Computed values

r²SCAN+rVV10 predicts that the band of the antisymmetric N-C stretch of CH3 bonded to N (mixed with the rock of CH3 bonded to N; the higher in wavenumber of 2 such; 3 modes per cell) at the reacting site after the step Hf(NMe2)4 → Hf(NMe2)3* + NMe2* on bare Ir(111) (1.0 nm² cell) (remark: such values missed their lab check in r2SCAN+rVV10; the product may have lower forms) has a lowest harmonic normal-mode frequency within the band of 1133 cm^-1 and an ω$_{harm}$ (highest mode of the band) of 1168 cm^-1.
r²SCAN+rVV10 predicts that the band of the rock of NH2 bonded to Al (6 modes per cell) at the reacting site before the step N-H* + MoO2Cl2 → N-MoO2Cl* + HCl on AlN(10$\bar{1}$0) with NH$_2$ and H coadsorbed one per site on all first-layer Al and N atoms respectively (cell covering 0.9 square nanometres) has a lowest harmonic normal-mode frequency within the band of 730 cm^-1 and an ω$_{harm}$ (highest mode of the band) of 756 cm^-1.
r²SCAN+rVV10 gives the band of the in-plane vibration of H bonded to three Ru (2 modes per cell) at the reacting site after the step Et* → CH2=CH2* + H* (earlier: Et is adsorbed alone) on Ru(0001) with no preadsorbed species (cell covering 1.0 square nanometres) (remark: such values missed their lab check in r2SCAN+rVV10; the product may have lower forms) a lowest harmonic normal-mode frequency within the band of 852 cm^-1 and an ω$_{harm}$ (highest mode of the band) of 875 cm^-1.
r²SCAN+rVV10 gives the band of the wag of CH2 bonded to C and Si (mixed with the rock of CH3 bonded to C; twist of CH2 bonded to C and Si; 2 modes per cell) at the reacting site after the step O-H* + Si(nPr)Cl3 → O-Si(nPr)Cl2* + HCl on OH-terminated α-Al$_2$O$_3$(0001) with 15.3 bridging OH nm⁻² (cell covering 1.4 square nanometres) (remark: such values missed their lab check in r2SCAN+rVV10; the product may have lower forms) a lowest harmonic normal-mode frequency within the band of 1211 cm^-1, an ω$_{harm}$ (highest mode of the band) of 1237 cm^-1, an ω$_{harm}$ for an E-field along the surface normal of 1211 cm^-1 and a harmonic wavenumber for an electric field parallel to the surface of 1219 cm^-1.
r²SCAN+rVV10 predicts that the band of the rock of CH3 bonded to N (mixed with the antisymmetric N-C stretch of CH3 bonded to N; the 2nd highest in wavenumber of 3 such; 8 modes per cell) at the reacting site after the step O-H* + Mo(NMe2)4 → O-Mo(NMe2)3* + HNMe2 on SiO$_2$(101) (α-cristobalite, 4.9 single silanols/nm²) (cell covering 1.6 square nanometres) (remark: such values missed their lab check in r2SCAN+rVV10; the product may have lower forms) has a lowest harmonic normal-mode frequency within the band of 1046 cm^-1, an ω$_{harm}$ (highest mode of the band) of 1144 cm^-1, an ω$_{harm}$ for an E-field along the surface normal of 1061 cm^-1 and a harmonic wavenumber for an electric field parallel to the surface of 1069 cm^-1.
r²SCAN+rVV10 predicts that the band of the bend of CH bonded to two C and Ru (mixed with the C-C stretch of CH bonded to two C and Ru; the 3rd highest in wavenumber of 4 such; 3 modes per cell) at the reacting site after the step N-H* + Ru(EtCp)(dmpd) → N-Ru(EtCp)* + Hdmpd (dmpd = 2,4-dimethylpentadienyl) on NH$_2$/NH-terminated β-Si$_3$N$_4$(0001) (6.0 NH$_2$ nm⁻², 6.0 NH nm⁻²) (cell covering 1.5 square nanometres) (remark: such values missed their lab check in r2SCAN+rVV10; the product may have lower forms) has a lowest harmonic normal-mode frequency within the band of 1020 cm^-1 and an ω$_{harm}$ (highest mode of the band) of 1061 cm^-1.
r²SCAN+rVV10 predicts that the band of the rock of CH3 bonded to Si (the highest in wavenumber of 3 such; 3 modes per cell) at the reacting site after the step SiMe3(NMe2) → SiMe3* + NMe2* on bare InAs(110) (1.6 nm² cell) (remark: the product may have lower forms) has a lowest harmonic normal-mode frequency within the band of 840 cm^-1 and an ω$_{harm}$ (highest mode of the band) of 878 cm^-1.
r²SCAN+rVV10 predicts that the band of the twist of CH2 bonded to C and N (mixed with the rock of CH3 bonded to C; wag of CH2 bonded to C and N; 6 modes per cell) at the reacting site after the step Si-H* + Hf(NEt2)4 → Si-Hf(NEt2)3* + HNEt2 on (2×1)-reconstructed Si(100) surface with each dimer atom capped by a single H (cell covering 1.2 square nanometres) (remark: the product may have lower forms) has a lowest harmonic normal-mode frequency within the band of 1291 cm^-1 and an ω$_{harm}$ (highest mode of the band) of 1331 cm^-1.
r²SCAN+rVV10 gives the band of the bend of SiH bonded to three C (6 modes per cell) beside the reacting site before the step SiH4(g) → SiH3* + H* (at two bonded surface atoms (bare Si and bare C)) on otherwise H-terminated 4H-SiC(11$\bar{2}$0) (cell covering 1.1 square nanometres) (remark: less sure, as it couples to atoms that were held) a lowest harmonic normal-mode frequency within the band of 771 cm^-1, an ω$_{harm}$ (highest mode of the band) of 843 cm^-1, an ω$_{harm}$ for an E-field along the surface normal of 787 cm^-1 and a harmonic wavenumber for an electric field parallel to the surface of 803 cm^-1.